Cd2HgZn3Se6 (Cm), Bi substituting for Se (next to 1 Cd, 2 Hg and 1 Zn), 1 in 18
functional: r²SCAN+SOC
remark: doubtful: it includes the strain energy of another functional's geometry
substitution energy E_sub: 2.27 eV

MnCo2Al (Fm-3m), Si_Al defect, substitution level 1/8
functional: r²SCAN
unit-cell edge length a: 5.650 Å
mean dopant–neighbour distance over the 8 closest atoms: 2.397 Å
relative change in volume per atom: -0.602 %

HfZr2 (P6/mmm), (10-11) slab, 10.0 Å thin film
functional: GGA-PBEsol
electronic DOS in a window of about ±0.2 eV centered on the Fermi energy: 1.421 states/eV per atom

AlB2-type ScB2
functional: HSE12s
electronic DOS in a window of about ±0.4 eV centered on the Fermi energy: 0.221 states/eV per atom

MnO2 (Pnnm), neutral V_O defect, 24-site supercell, μ_O at the O-rich limit
functional: GGA-PBEsol
formation energy E_f: 3.07 eV

PtAg3 (Pm-3m), Sc_Ag defect, substitution level 1/24
functional: GGA-PBEsol
substitution energy E_sub: -2.69 eV

Cr (Im-3m), (311) surface, 6.4 Å film
functional: MS1
E_vac − E_F: 4.12 eV
experiment: Cr (α, bcc, Im-3m): work function 4.5 eV

Ti2Au2AlGa3 (Fmmm)
functional: GGA-PBEsol
formation energy from the elements: -0.50 eV per atom